formula  symmetry  method  result
Cs2Na2ZrTe4  C222  r2SCAN+rVV10  density 3.95 g/cm³; energy above competing phases 32 meV/atom; cohesive energy 3.39 eV/atom
Ca2NiIrN2  P42/mnm  r2SCAN+rVV10  density 6.45 g/cm³; cohesive energy 5.22 eV/atom; states at Fermi level 0.38 per eV per atom